rev-vdW-DF2 gives Mo(CH2CHCH2)Cp(CO)2 adsorbed on Mo(321) precovered with 6.6 CO per nm² (1.67 nm² cell) (remark: an adsorbate's ring lies on the surface, and has nearly left its metal) a shortest bond from adsorbate Mo to surface Mo of 2.50 Å, a smallest bond length between C of the adsorbate and Mo of the surface of 2.12 Å, a smallest bond length between H of the adsorbate and Mo of the surface of 1.94 Å, a smallest bond length between O of the adsorbate and Mo of the surface of 2.10 Å, a longest C–H bond in the adsorbed species of 1.23 Å and a longest Mo–C bond in the adsorbed species of 2.68 Å.